At the GGA-PBEsol level, a (110) film of Mg3Zn2In (roughly 9 angstroms thick, using the ordered phase's crystallographic axes, outermost magnesium atoms replaced by calcium) shows a vacuum work function of 3.1 eV.
At the HSE06 level, a (100) film of NiAu5 (thickness ≈ 13 Å, indexed as {100} in the underlying tetragonal cell, Zn substituted for the outermost Au) shows a vacuum work function of 4.0 eV.
At the r²SCAN level, a Ti3AgTe6(11-20) slab (space group R-3, No. 148) (thickness t = 13.1 Å) shows a vacuum work function of 5.1 eV.
According to HSE06, the (001) surface of Ag3Al (space group C2/c) (4.7 Å film) has a vacuum work function of 4.4 eV.
According to GGA-PBEsol, a MgLa2Co2(010) slab (space group Immm, No. 71) (thickness t = 5.7 Å) has a vacuum work function of 3.6 eV.
According to HSE06, the (110) surface of HfTi3Ga2 (space group Pmc21) (9.5 Å film) has a vacuum work function of 3.3 eV.
According to HISS, the (100) surface of BaPdInSn2 (space group I4mm) (4.8 Å film) has a vacuum work function of 3.7 eV.
At the GGA-PBEsol level, a Ti2Pd5(001) slab (space group C2/c, No. 15) (thickness t = 7.1 Å) shows a vacuum work function of 4.2 eV.
According to HSE06, a Ti5Pd(100) slab (space group Cmmm, No. 65) (thickness t = 6.6 Å) has a vacuum work function of 4.3 eV.
According to HSE06, a (101) film of Zr3Fe2Au (ca. 9 Å thick, in the ordered crystal's own setting) has a vacuum work function of 3.6 eV.
According to r²SCAN+SOC, a NbCuAl(110) slab (space group I4mm, No. 107) (thickness t = 8.1 Å) has a vacuum work function of 4.3 eV.
At the GGA-PBEsol level, a LaCo2Ga5(100) slab (space group Immm, No. 71) (thickness t = 7.9 Å) shows a vacuum work function of 4.3 eV.